Calculated properties

compound, system, functional, remark, result
amorphous In-Ga-Zn oxide (In:Ga:Zn = 10:1:1), "In atom (bonded to 5 O; 3.64 Å from the defect) at interstitial H (charge -1; as a hydroxyl; nearest metals In at 2.6 Å, Ga at 2.6 Å, Ga at 2.8 Å, In at 2.8 Å and In at 3.1 Å)", LAK on r²SCAN geometries, "such values missed their lab check, which had only other elements; a learned potential made the glass; it may ionize in a larger cell; metals trap two of the electrons, and in HSE06 such forms are almost never as stable as charge +1; includes a lasting rearrangement of the glass", indium-115 quadrupolar coupling C_Q -325 MHz
amorphous InGaZnO4 with a low mass density of 4.75 g cm⁻³, "In atom (with a share of the trapped electrons; neighbours O at 2.11, 2.11 and 2.17 Å; nearest metal Ga at 2.68 Å; 1.59 Å from the defect) at an O vacancy (charge 0; the missing O was bonded to 1 In and 2 Ga; nearest metals In at 1.6 Å, Ga at 1.6 Å, Ga at 2.5 Å, Ga at 3.3 Å and Ga at 3.6 Å)", r2SCAN, "such values missed their lab check, which had only other elements; a learned potential made the glass; includes a lasting rearrangement of the glass", indium-115 quadrupolar coupling C_Q -259 MHz; asymmetry η_Q of the quadrupole coupling tensor 0.51